At the rev-vdW-DF2 level, the reaction Ni(dmap)2* → Ni(dmap)* + dmap* on Al/Ni-terminated NiAl(110) precovered with 21.9 Ni per nm² (1.64 nm² cell, dmap: 1-dimethylamino-2-propoxide) (remark: the program warned about an electronic state; DFT didn't follow the whole path) shows a dTS(Ni-O), breaking bond of 1.93 Å, a ν_imag of the transition state (magnitude, slab frozen) of 67 1/cm, a net QTAIM charge on the adsorbate in the transition state of -0.19 e and a ZPE(TS) − ZPE(reactant state) of -0.02 eV.